Computed values

Crystal & Symmetry & Functional & Result \\
\hline
CoPtGa2 & P4/mmm & r²SCAN & interband ε2 (0.5 eV) 18; interband ε2 (0.75 eV) 17; interband ε2 (1 eV) 19; interband ε2 (1.25 eV) 16; interband ε2 (1.5 eV) 12; interband ε2 (2 eV) 12 \\
YSe & P63/mmc & r²SCAN & interband ε2 (3 eV) 1.7; interband ε2 (5 eV) 6.8 \\
Al2 Fe1 Ir3 & P4/mmm, no. 123 & r²SCAN & interband ε2 (0.5 eV) 21; interband ε2 (0.75 eV) 20; interband ε2 (1 eV) 23; interband ε2 (1.25 eV) 19; interband ε2 (1.5 eV) 21; interband ε2 (2 eV) 17 \\
Mg1 Pd8 Sb2 & Immm, no. 71 & r²SCAN & interband ε2 (3 eV) 8.7; interband ε2 (5 eV) 5.8 \\
NiCu3 & P63/mmc & r²SCAN & interband ε2 (3 eV) 9.9; interband ε2 (5 eV) 6.9 \\
Ga1 Ni6 Zr1 & P4/mmm, no. 123 & r²SCAN & interband ε2 (0.5 eV) 25; interband ε2 (0.75 eV) 36; interband ε2 (1 eV) 44; interband ε2 (1.25 eV) 49; interband ε2 (1.5 eV) 46; interband ε2 (2 eV) 33 \\
Nb9 Ni4 Si1 & I4/mcm, no. 140 & r²SCAN & interband ε2 (0.5 eV) 120; interband ε2 (0.75 eV) 101; interband ε2 (1 eV) 70; interband ε2 (1.25 eV) 55; interband ε2 (1.5 eV) 41; interband ε2 (2 eV) 30 \\
Ga3 Zn1 & P4/mmm, no. 123 & r²SCAN & interband ε2 (0.5 eV) 96; interband ε2 (0.75 eV) 58; interband ε2 (1 eV) 44; interband ε2 (1.25 eV) 28; interband ε2 (1.5 eV) 20; interband ε2 (2 eV) 16 \\
Ca1 P2 Rh5 & Immm, no. 71 & r²SCAN & interband ε2 (3 eV) 12; interband ε2 (5 eV) 6.0 \\
Zr8Al & I4/mmm & r²SCAN & interband ε2 (3 eV) 16; interband ε2 (5 eV) 7.1 \\
Sn5TeSe4 & C2/m & r2SCAN+rVV10 & interband ε2 (0.5 eV) 16; interband ε2 (0.75 eV) 18; interband ε2 (1 eV) 24; interband ε2 (1.25 eV) 30; interband ε2 (1.5 eV) 38; interband ε2 (2 eV) 46 \\
Ba2 Cs1 S4 Sn1 & Cmcm, no. 63 & r2SCAN+rVV10 & interband ε2 (0.5 eV) 0.00; interband ε2 (0.75 eV) 0.00; interband ε2 (1 eV) 0.00; interband ε2 (1.25 eV) 0.00; interband ε2 (1.5 eV) 0.00; interband ε2 (2 eV) 0.16 \\
BaZn2Al2 & I4/mmm & r²SCAN & interband ε2 (3 eV) 14; interband ε2 (5 eV) 5.5 \\
Br1 Cl4 Pu2 & R$\bar{3}$m, no. 166 & r2SCAN+U & interband ε2 (3 eV) 1.1; interband ε2 (5 eV) 1.4 \\
Ba1 Ge1 Sb1 & P$\bar{6}$m2, no. 187 & r2SCAN+rVV10 & interband ε2 (3 eV) 12; interband ε2 (5 eV) 5.6 \\
Hf3TaZn2 & P4/mmm & r²SCAN & interband ε2 (0.5 eV) 45; interband ε2 (0.75 eV) 27; interband ε2 (1 eV) 24; interband ε2 (1.25 eV) 23; interband ε2 (1.5 eV) 24; interband ε2 (2 eV) 19 \\
Mo3 N2 & R$\bar{3}$m, no. 166 & r²SCAN & interband ε2 (3 eV) 21; interband ε2 (5 eV) 15 \\
In1 Si1 Sr1 & C2/m, no. 12 & r²SCAN & interband ε2 (3 eV) 12; interband ε2 (5 eV) 6.0 \\
kappa-phase Zr$_{9}$Re$_{4}$B & - & r²SCAN & interband ε2 (3 eV) 19; interband ε2 (5 eV) 11 \\
Ga3 Ge4 Sr2 Zn1 & P$\bar{4}$m2, no. 115 & r²SCAN & interband ε2 (3 eV) 20; interband ε2 (5 eV) 6.3 \\
Hf3AlB4 & Pmmm & r²SCAN & interband ε2 (3 eV) 15; interband ε2 (5 eV) 9.6 \\
Ga4 Ti5 W1 & P4/mmm, no. 123 & r²SCAN & interband ε2 (0.5 eV) 35; interband ε2 (0.75 eV) 40; interband ε2 (1 eV) 39; interband ε2 (1.25 eV) 33; interband ε2 (1.5 eV) 34; interband ε2 (2 eV) 25 \\
Ge1 P1 Rh2 & P2$_{1}$/c, no. 14 & r²SCAN & interband ε2 (3 eV) 16; interband ε2 (5 eV) 12 \\
Hf1 Pd5 Zr2 & Pbam, no. 55 & r²SCAN & interband ε2 (0.5 eV) 77; interband ε2 (0.75 eV) 54; interband ε2 (1 eV) 34; interband ε2 (1.25 eV) 26; interband ε2 (1.5 eV) 23; interband ε2 (2 eV) 15 \\